DFT results

[PET-MAD-S 1.6+D3(BJ) (machine-learned potential)] Ga2TaAsO8 in Cmmm, orthorhombic: mean atomic volume = 10.1 A^3/atom
[r²SCAN] KIBr in C2/m: mean atomic volume = 44.5 A^3/atom
[WC] CaLiSb in I4/mmm, tetragonal: mean atomic volume = 25.7 A^3/atom
[GGA-PBEsol] Ti5Cu in Cmmm, orthorhombic: mean atomic volume = 15.6 A^3/atom
[HSE] TiGeAs in I4mm, tetragonal: mean atomic volume = 15.7 A^3/atom
[GGA-PBEsol] Hf3TiCN3 in Pmmm: mean atomic volume = 11.2 A^3/atom
[GGA-PBEsol] La2Ga2AlAs5 in I-4m2, tetragonal: mean atomic volume = 28.3 A^3/atom
[r²SCAN] In6Sb3Te2Se in C2/m, monoclinic: mean atomic volume = 28.2 A^3/atom